First-principles data

crystal; system; theory; remark; Fermi-referenced Pt 4f7/2 XPS binding energy calibrated to a single measured peak [eV]; XPS chemical shift of Pt 4f7/2 from the substrate component [eV]; initial-state term of ΔEB(Pt 4f7/2) relative to the substrate line [eV]; core-hole screening contribution to the Pt 4f7/2 BE shift relative to the substrate signal [eV]
clean Pt(111) surface; "surface Pt atom (bonded to 9 Pt, and to C of the adsorbate; 0.1 Å above the adsorbate-free surface's top heavy atom) beside the adsorbed product of the step RuCp2 → Ru(C5H5)* + C5H5*, coverage 0.94 × 10¹⁴ cm⁻²"; r²SCAN ΔSCF on r²SCAN+rVV10 geometries; "its lab check passed, but had no case like this; the program warned about the relaxation's electronic state; the product may have lower forms"; 71.49; 0.43; 0.04; 0.39